Formula  Symmetry  System  Method  Remark  Result
trigonal Cd2Ag2Sr3P4  P-3m1  -  PBEsol  -  second-order elastic constant C44 34.02 GPa; νH 0.245; longitudinal wave velocity of the polycrystalline aggregate 4.554 km/s; polycrystalline transverse sound velocity 2.647 km/s; Debye temperature ΘD from the average sound velocity 308.5 K
orthorhombic VMgO3  Cmcm  -  PBEsol+SOC  -  highest spin magnetic moment among all atomic sites 0.987 Bohr magnetons; maximum absolute local orbital moment 0.013 Bohr magnetons
tetragonal RhPtB2  I-4m2  -  r2SCAN  without LO-TO splitting  maximum zone-center phonon frequency (no LO-TO splitting) 801 cm⁻¹
Pt2AuAl  P4/mmm  on the lattice of Pt2CuAl  PBEsol  doubtful  mean carrier speed at the Fermi energy 3.497 10⁵ m/s
tetragonal ZrSi3C4  P-4m2  in the unit cell of TiSi3C4  GFN1-xTB (tight binding)  -  computed bandgap 0.88 eV
orthorhombic MoTi3Si2  Fmm2  [010] axis strained uniaxially by +1%  HSE06  -  computed bandgap 0.00 eV
tetragonal ordered Mg0.5Hg0.5Te  I-42d  at 1 GPa  PBEsol  -  V/N 33.1 A^3/atom
trigonal Sn2Ag2Sr3P4  P-3m1  -  PBEsol  -  formation energy -0.52 eV/atom
monoclinic AlMgSiN3  P21  -  HSEsol  -  computed bandgap 5.60 eV
cubic Zn2CuSc  Fm-3m  -  r²SCAN+SOC  -  electronic DOS in a window of about ±0.2 eV centered on the Fermi energy 0.350 states/eV per atom; mean carrier speed at the Fermi energy 5.876 10⁵ m/s
InGa3BSb5  R3m  -  PBEsol  without LO-TO splitting  maximum zone-center phonon frequency (no LO-TO splitting) 525 cm⁻¹
cubic PdMn7  Im-3m  -  PBEsol  without LO-TO splitting  maximum zone-center phonon frequency (no LO-TO splitting) 323 cm⁻¹